Calculated properties

Calculations on a Zn atom (bonded to 5 O; 3.30 Å from the defect) at an O vacancy holding one H (charge -1; as H on metal; the missing O was bonded to 1 In, 1 Ga and 2 Zn; nearest metals Ga at 1.9 Å, Zn at 2.1 Å, In at 2.3 Å, Ga at 2.4 Å and Zn at 2.5 Å) in amorphous phase of InGaZnO4 (270 K/ps quench) with DFT-r2SCAN (remark: not checked against measurements; a learned potential made the glass; metals trap two of the electrons, and in HSE06 such forms are almost never as stable as charge +1; without the cell's charged background, about 0.2 eV higher per unit of positive charge; with the core hole its sign may differ) yield an initial-state Zn 1s binding-energy shift (relative to its element's mean in the defect-free film) of -0.17 eV and an initial-state Zn 1s binding-energy shift (relative to the same atom without the defect) of 0.15 eV.